compound  symmetry  system  functional  remark  isotropic hyperfine coupling constant a_iso for ¹¹⁵In [MHz]  ¹¹⁵In dipolar hyperfine coupling T (A∥ = A_iso + 2T) [MHz]
bixbyite In2O3  Ia-3  F on O's site next to Zn on In's site, charge +1, spin 1/2, on the In site with 6 O at a mean 2.19 Å, about C1 symmetry, nucleus: In with 6 O at 2.12 to 2.26 Å, 3.86 Å from the atom with the most spin  HSE  the isotropic part lacks core polarization  -63.6  -0.84